DFT results

Compound; Space group; Case; Functional; Remark; Result; experiment
Co3Pd5Ni2; P3m1, no. 156; 7.5 GPa; r²SCAN; -; mean atomic volume 13 Å3/atom; -
CoAgRu; I4mm; -; SevenNet-0 (machine-learned potential); -; E_f 0.3 eV/atom; -
CdZn5O6; P3m1, no. 156; biaxially strained by -0.5% in the (0001) plane; PBE; -; "strain energy per atom 0.307 meV per atom; average in-plane normal stress (+ tensile, − compressive) -0.946 GPa"; -
CoPt2Ni3Si6; P4mm; +1% biaxial strain in the (001) plane, other dimensions held; SevenNet-l3i5 (machine-learned potential); -; "strain energy per atom 2.234 meV per atom; average in-plane normal stress (+ tensile, − compressive) 2.835 GPa"; -
α-CsSnBr3; -; -; PET-MAD-S 1.6 (machine-learned potential); -; mean atomic volume 40 Å3/atom; -
V2WTa2C5; R-3m; -; MACE-MPA-0 (machine-learned potential); -; bulk modulus B0 346 GPa; -
ScGe2SbS5; -; sheet, biaxially strained in plane by +1.5%; PBEsol; doubtful; electron affinity (EA) 5.7 eV; -
Co2NiSi6; P-3m1; -; PW91; doubtful: it includes the strain energy of another functional's geometry; E_f -0.4 eV/atom; -
In2Al2As3Sb; R3m, no. 160; -; r²SCAN; doubtful: the gap is so narrow that the bands may be crossed or inverted; theoretical direct band gap 0.035 eV; -
3C-SiC; F-43m, no. 216; uniaxial strain ∥ [001]: -1.5%, transverse dimensions constant; PBE; -; theoretical bandgap energy 1.2 eV; unstrained SiC (3C, F-43m): band gap 2.23 eV (298 K, indirect)
In2NP; P-6m2, no. 187; -; PBE+D3(BJ); doubtful; near-Fermi-level density of states (DOS, window half-width ≈ 0.2 eV) 0.185 states/eV per atom; -
ordered K0.5Li0.5Te; P6_3/mmc, no. 194; 1.5 GPa; PET-OMAD-S (machine-learned potential); -; mean atomic volume 31 Å3/atom; -
CdCo2SnO6; R3, no. 146; -; mBJ; -; directionally averaged hole effective mass (harmonic mean) 3.123 m₀; -
ScIn2GaN4; P3m1, no. 156; biaxially strained by -1.2% in the (0001) plane; WC; -; theoretical direct band gap 0.850 eV; -
NbAl; R-3m, no. 166; -; r²SCAN; -; near-Fermi-level density of states (DOS, window half-width ≈ 0.2 eV) 0.668 states/eV per atom; -
Cd2Zn2S3Se; Pm, no. 6; -; WC; -; theoretical bandgap energy 0.7 eV; -